1. orthorhombic Al1 B4 Mn4 (space group Immm), (121) surface plane: DFT (r2SCAN) γ_surf 2.16 J m⁻²
2. tetragonal Ba2 O2 Sc3 Sn2 (space group I4/mmm), (116) surface plane: DFT (r2SCAN) γ_surf 0.76 J m⁻²
3. TlInSe2 (space group P63/mmc), (10-12) surface: r2SCAN+rVV10 γ_surf 0.43 J m⁻²
4. tetragonal Cu5 Ge2 Ni1 (space group P4/mmm), (110) surface plane, spin-restricted: DFT (r2SCAN) γ_surf 1.32 J m⁻²
5. hexagonal Re1 W3 Zr2 (space group P6₃/mmc), (213̄0) surface plane: DFT (r2SCAN) γ_surf 3.13 J m⁻²
6. tetragonal chromium monoboride (space group I4₁/amd), (112) surface plane: DFT (r2SCAN) γ_surf 2.79 J m⁻²
7. tetragonal B3 Cr5 (space group I4/mcm), (114) surface plane, spin-restricted: DFT (r2SCAN) γ_surf 3.71 J m⁻²
8. rhombohedral Cs1 O6 Te2 (space group R3̄m), (011̄5) surface plane: DFT (r2SCAN) (remark: may be polar) γ_surf 0.73 J m⁻²